Simulation summary

At the r2SCAN level, Au6CuSn (No. 123) shows a plasma frequency of 6.92 eV, a rms Fermi velocity of 9.81 ×10⁵ m/s, a resistivity times mean free path of 10.3 ×10⁻¹⁶ Ω m², a lowest plasma frequency of 6.92 eV, a highest plasma frequency of 6.93 eV and a resistivity times mean free path along best axis of 10.1 ×10⁻¹⁶ Ω m².

At the r2SCAN level, Ca2H6V (No. 225) shows a Curie Weiss temperature of -128 K.

According to r2SCAN, N2Ra2Zn (No. 139) has a field gradient Vzz (Ra) of 36.4 ×10²¹ V/m², a field gradient's asymmetry (Ra) of 0.00, a field gradient Vzz (Zn) of -20.3 ×10²¹ V/m², a field gradient's asymmetry (Zn) of 0.00, a quadrupole coupling size (Zn) of 60.0 MHz and a highest NQR line (Zn) of 18.0 MHz.

At the r2SCAN level, Ge4La2Pt3Sc (No. 115) shows a states at the Fermi level per eV per atom of its element (La 5d) of 0.39, a states at the Fermi level per eV per atom of its element (La 4f) of 0.083, a states at the Fermi level per eV per atom of its element (Sc 3d) of 0.60, a states at the Fermi level per eV per atom of its element (Pt 5d) of 0.24, a states at the Fermi level per eV per atom of its element (Ge 4s) of 0.051 and a states at the Fermi level per eV per atom of its element (Ge 4p) of 0.28.

At the r2SCAN+rVV10 level, Cs2CuNbSe4 (No. 70) shows a mean Bader charge (Cs) of 0.81 e, a mean Bader charge (Cu) of 0.35 e, a mean Bader charge (Nb) of 1.64 e and a mean Bader charge (Se) of -0.90 e.

According to r2SCAN, AuGa4Zn (No. 16) has a nearest neighbours (Zn–Ga) of 2.51 Å, a nearest neighbours (Ga–Ga) of 2.65 Å and a nearest neighbours (Au–Ga) of 2.69 Å.

According to r2SCAN+U, BiCrNiO5 (No. 2) has an electron mass (along c) of 1.2 m_e, an electron mass (at 13° from the normal to the bc plane) of 4.4 m_e and an electron mass (normal to the ac plane) of 30 m_e.

According to r2SCAN, CaMg2Zn9 (No. 166) has an electrons per atom (filled shells, Zn 3d) of 10 and a band centre from the Fermi level (filled shells, Zn 3d) of -7.92 eV.

According to r2SCAN, MnRu3Ti4 (No. 123) has a reflectance (450 nm) of 56 %, a reflectance (550 nm) of 56 %, a reflectance (633 nm) of 56 % and a reflectance (650 nm) of 56 %.

According to r2SCAN, Na5P3Si (No. 14) has a hole mass (at 7° from the normal to the ab plane) of 1.2 m_e, a hole mass (along b) of 3.5 m_e and a hole mass (at 7° from a) of 4.3 m_e.

At the r2SCAN level, ScZr2Si2 (P4/mbm) shows an absorption of a small sphere in water (400 to 700 nm) of 14 μm²/μm³ and an absorption of a small sphere in water (700 to 1350 nm) of 5.3 μm²/μm³.

According to r2SCAN, SrLa3Pt8 (R3m) has a mean interband ε2 from 800 to 2500 nm of 39.

According to r2SCAN, tin-119 Mössbauer spectra of NSnY3 (No. 221) has an isomer shift against CaSnO3 or SnO2 (Sn) of 1.60 mm/s and a quadrupole splitting (Sn) of 0.00 mm/s.

According to HSE06, CrCsSe4Sn (No. 6) has a theoretical band gap of 1.10 eV.

According to r2SCAN, Ag5SbSe4 (No. 36) has a mean Bader basin volume (Ag) of 20.7 Å³, a mean Bader basin volume (Sb) of 27.2 Å³ and a mean Bader basin volume (Se) of 26.4 Å³.

According to r2SCAN+rVV10, BaBiPtSb (No. 63) has a states at Fermi level with spin-orbit coupling of 0.39 per eV per atom.

At the r2SCAN level, AuMg2Pd3 (No. 65) shows a states at the Fermi level of 0.24 per eV per atom.

At the r2SCAN level, Nb2Pd9Pt (No. 123) shows a states at the Fermi level per eV per atom of its element (Nb 4d) of 0.59, a states at the Fermi level per eV per atom of its element (Pd 4d) of 0.16 and a states at the Fermi level per eV per atom of its element (Pt 5d) of 0.69.

According to r2SCAN, HfNbGaC (P-3m1) has a resistivity times mean free path along worst axis of 26.1 ×10⁻¹⁶ Ω m².

According to r2SCAN, Nb4Rh5Zn (P4/mmm) (remark: metallic, and in good metals electrons carry most of the heat) has a bulk over shear modulus of 2.81, a longitudinal sound speed of 5.67 km/s, a transverse sound speed of 2.79 km/s, a mean sound speed of 3.13 km/s, a Debye temperature of 376 K and a minimum lattice thermal conductivity of 1.0 W/(m K).

At the r2SCAN level, Au3FeSc4 (No. 123) shows an electrons per atom (filled shells, Sc 3d) of 1.9, a band centre from the Fermi level (filled shells, Sc 3d) of -2.09 eV, an electrons per atom (filled shells, Fe 3d) of 6.9, a band centre from the Fermi level (filled shells, Fe 3d) of -1.91 eV, an electrons per atom (filled shells, Au 5d) of 9.6 and a band centre from the Fermi level (filled shells, Au 5d) of -5.23 eV.

At the r2SCAN level, B2BaHfO6 (No. 167) shows a bulk modulus of 100 GPa.

According to r2SCAN, Fe3LaSi2 (No. 194) has a colour CIELAB (L*) of 77, a colour CIELAB (a*) of 2, a colour CIELAB (b*) of 4 and a colour CIELAB (C*) of 4.

At the r2SCAN level, NiPdSnY (No. 216) shows a colour CIELAB (L*) of 79, a colour CIELAB (a*) of -4, a colour CIELAB (b*) of 22 and a colour CIELAB (C*) of 22.